monoclinic ordered Cu$_2$ZnSnSe$_{1.5}$S$_{0.5}$Te$_2$ (Cm, #8) | hybrid DFT (HSE06) (remark: doubtful: it includes the strain energy of another functional's geometry) | enthalpy of mixing ΔH$_{mix}$ from the Fmm2 end members Cu$_2$ZnSnSe$_2$Te$_2$ and Cu$_2$ZnSnS$_2$Te$_2$: 0.369 meV atom⁻¹